orthorhombic ZnAlON (Pca2$_1$, no. 29), (010) slab; r2SCAN meta-GGA; ionization energy: 5.77 eV
tetragonal AgHg$_2$AlTe$_4$ (I-42m, no. 121), (001) slab; r2SCAN+rVV10; ionization energy: 5.34 eV